crystal; space group; system; theory; energy of substitution [eV]
Ta4Mo5; I4/mmm; Hf substituting for Ta, 1 in 12; r2SCAN meta-GGA; 0.53